Crystal	Space group	Functional	Remark	Result
Rb2TeI6	Fm-3m	DFT (r2SCAN)	-	formation energy -1.05 eV/atom
HfSn2GeO8	Imm2	DFT (PBE)	-	hole mass (harmonic mean over directions) 1.625 m_e
Na4SrS2F2	P4/mmm	HSE06@PBE	-	calculated band gap 2.69 eV
AlGaZnO4	R3m	DFT (PBEsol)	-	volume 10.3 Å³/atom
GaAl5Sb6	P3m1	DFT (r2SCAN)	-	volume 29.4 Å³/atom
KLaSn2O6	P4/mmm	SevenNet-0+D3(BJ) (machine-learned potential)	without LO-TO splitting	highest zone-center phonon frequency 741 cm-1
GeGa2Te4	R-3m	rev-vdW-DF2	-	formation energy -0.15 eV/atom
Ag2TaNbO6	R-3	MACE-MPA-0+D3(BJ) (machine-learned potential)	-	shear modulus (Hill average) 68.94 GPa; Young's modulus (Hill average) 183.4 GPa; elastic constant C11 288.7 GPa; elastic constant C12 120.9 GPa; elastic constant C13 136.3 GPa; elastic constant C33 258.3 GPa